First-principles data

| formula | functional | remark | result |
|---|---|---|---|
| C diffusion along the bcc Mo Σ5[001](310) STGB | RPBE | the same calculation in r2SCAN missed its lab check | migration activation energy Em of the C interstitial along [001] 1.52 eV; migration activation energy Em of the C interstitial along [1-30] 1.52 eV |
| C diffusion along the Σ11 symmetric tilt grain boundary of fcc Rh with boundary plane (113) and tilt axis [1-10] | r²SCAN | this method missed its lab check | migration activation energy Em of the C interstitial along [1-10] 1.18 eV; migration activation energy Em of the C interstitial along [33-2] 1.31 eV |
| C lattice diffusion in bcc W | RPBE | the same calculation in r2SCAN missed its lab check | migration barrier of the interstitial C 1.48 eV |
| carbon grain-boundary diffusion along the CSL Σ5 (310)[001] symmetric tilt boundary in face-centred cubic silver | r²SCAN | this method missed its lab check | migration activation energy Em of the C interstitial along [001] 0.47 eV; migration activation energy Em of the C interstitial along [1-30] 0.79 eV |
| C lattice diffusion in bcc Nb | RPBE | the same calculation in r2SCAN missed its lab check | migration barrier of the interstitial C 1.35 eV |